{"formula": "bare cubic TaN(100), distorted", "case": "surface Ta atom (bonded to 5 N, and to N of the adsorbate; 0.5 Å below the adsorbate-free surface's top heavy atom; one of 3 alike) beside intact adsorbed Zr(NEtMe)4, coverage 0.65 per nm²", "xc": "r2SCAN ΔSCF on r2SCAN+rVV10 geometries", "remark": "its lab check passed, but had no case like this; the thin slab distorts; the surface is metastable, as it has a lower form; the slab is probably too thin, so it may be 0.4 eV off; its calibration, in a metal, may not carry over", "Ta 4f7/2 BE (vs. E_F, one-point calibration to experiment) [eV]": 23.96}
{"formula": "adsorbate-free Ta(110)", "case": "surface Ta atom (bonded to 10 Ta, and to Ta of the adsorbate; 0.3 Å below the adsorbate-free surface's top heavy atom) beside the adsorbed product of the step TaCl5 → TaCl4* + Cl*, adsorption density 0.81 nm⁻²", "xc": "RPBE ΔSCF on r2SCAN+rVV10 geometries", "remark": "its lab check passed, but had no case like this; the product may have lower forms", "Ta 4f7/2 BE (vs. E_F, one-point calibration to experiment) [eV]": 21.34, "Ta 4f7/2 CLS relative to the substrate component [eV]": -0.22}